Computed values

rSCAN run on AlGa₃P₃Sb in Amm2 (remark: doubtful: it includes the strain energy of another functional's geometry) finished: ΔE_f = -0.45 eV/atom